DFT results

Task: estimate the r²SCAN result for CoNiTe₂ (space group P3̄m1) (+2% [0001] uniaxial strain).
Answer: min. optical phonon freq. at Γ (imag. as negative) 92.07 cm⁻¹

Task: estimate the r²SCAN result for cubic Cu₃N.
Answer: min. optical phonon freq. at Γ (imag. as negative) 94.83 cm⁻¹

Task: estimate the PBEsol result for Al₂NiRu (space group P4/mmm).
Answer: min. optical phonon freq. at Γ (imag. as negative) 166.9 cm⁻¹

Q: What does PET-OMAD-S (machine-learned potential) give for Pb₄S₄Se₄Zn (space group R3m)?
A: The min. optical phonon freq. at Γ (imag. as negative) is 15.25 cm⁻¹.